CuAgB₂S₄ [No. 82]
functional: GGA-PBEsol
static dielectric constant: 9.9

NaZnCdInS₄ [No. 8]
functional: GGA-PBEsol
remark: doubtful
static dielectric constant: 9.7

AcOCl [No. 129]
functional: GGA-PBEsol
static dielectric constant: 13.7

La₂YScO₆ [No. 146]
functional: GGA-PBEsol
static dielectric constant: 21.5

macedonite (PbTiO₃)
functional: GGA-PBEsol
static dielectric constant: 78.0
experiment: static permittivity 200 (ceramic, approximate)

BaAgCuS2 [Cmme]
functional: GGA-PBEsol
remark: doubtful
static dielectric constant: 20.8

Mg₄As₇P [No. 1]
functional: GGA-PBEsol
static dielectric constant: 10.9

Ca₂NbN₃ [No. 15]
functional: GGA-PBEsol
static dielectric constant: 74.5